Computed values

Compound  Symmetry  Case  Functional  Remark  Result
tetragonal Ag2CuAl  P4/mmm  -  r2SCAN  -  electronic density of states near the Fermi level (within about 0.2 eV) 0.280 states/eV per atom; average electron speed at the Fermi level 11.87 10⁵ m/s; G_VRH 34.91 GPa; modulus of elasticity (Hill average) 95.53 GPa; elastic stiffness coefficient c11 145.9 GPa; elastic stiffness coefficient c12 110.4 GPa
monoclinic Cd6S2Se3Te  Cm  +1.6% isotropic strain within the (001) plane  HSE06  -  lattice constant a 16.27 Å; b lattice parameter 4.404 Å; unit-cell parameter c 10.13 Å; D_calc 5.239 g/cm³; mean nearest-neighbour distance 2.622 Å; shortest center-to-vertex distance in the Se coordination polyhedron 2.629 Å
orthorhombic I3F  Cmc2_1  -  r2SCAN+D3(BJ)  -  direction-averaged hole mass mh (harmonic mean) 1.667 m0
tetragonal Ba4PbBr10  I4/m  -  LDA  doubtful: it includes the strain energy of another functional's geometry  E_form -2.2 eV/atom